We ran r2SCAN+rVV10 on an unsupported r-HfO2(111) film (R3, 5 cation layers) (indexed on a 5.1 × 5.1 × 5.1 Å cell, in-plane lattice relaxed, with areas as cut, bare, faces named by its polarization as cut) (remark: not checked against measurements; the film left that phase as it relaxed, and what it became depends on the search) and found that its mean bond length in cation layer 1 (counted from the polarization's positive face) is 2.104 Å, its mean bond length in cation layer 2 (counted from the polarization's positive face) is 2.115 Å, its mean bond length in cation layer 3 (counted from the polarization's positive face) is 2.115 Å, its mean bond length in cation layer 4 (counted from the polarization's positive face) is 2.116 Å and its mean bond length in cation layer 5 (counted from the polarization's positive face) is 2.098 Å.
We ran r2SCAN+rVV10 on an isolated slab with 7 metal-atom layers built from bulk P42/nmc Hf0.5Zr0.5O2 in the (110) orientation (indexed on a 3.6 × 3.6 × 5.2 Å cell, Hf and Zr in alternate planes, bare) (remark: not checked against measurements; the film left that phase as it relaxed, and what it became depends on the search) and found that its mean bond length in cation layer 1 (counted from the face with the higher vacuum level) is 2.045 Å, its mean bond length in cation layer 2 (counted from the face with the higher vacuum level) is 2.097 Å, its mean bond length in cation layer 3 (counted from the face with the higher vacuum level) is 2.123 Å, its mean bond length in cation layer 4 (counted from the face with the higher vacuum level) is 2.124 Å, its mean bond length in cation layer 5 (counted from the face with the higher vacuum level) is 2.123 Å and its mean bond length in cation layer 6 (counted from the face with the higher vacuum level) is 2.116 Å.
When a free-standing (110) film of 3 cation layers cut from cubic (Fm-3m) ZrO2 (bare, held to its symmetry) is calculated with r2SCAN+rVV10 (remark: not checked against measurements; keeps its phase only while its symmetry is held), the mean bond length in cation layer 1 (counted from the surface, mean of both faces) is 2.136 Å and the mean bond length in cation layer 2 (counted from the surface, mean of both faces) is 2.210 Å.